Calculated properties

LiF2, sheet by DFT-PBE -> mean distance to the nearest neighbour 1.984 Å, height between the outermost atoms 1.790 Å, lattice constant a 2.807 Å, lattice constant b 5.752 Å, mean distance from the Li site to its 4 nearest neighbours 1.991 Å